r²SCAN run on downeyite (SeO2) finished: calculated density = 4.05 g/cm3, ΔE vs. competing phases = -206 meV atom⁻¹, cohesive energy per atom = 3.44 eV per atom [observed: density 4.161 g/cm³ (selenolite, tetragonal, 299 K, X-ray diffraction)]
r2SCAN+rVV10 run on Cd4Te3Se [Pmn21] finished: calculated density = 5.74 g/cm3, ΔE vs. competing phases = 7 meV atom⁻¹, cohesive energy per atom = 2.50 eV per atom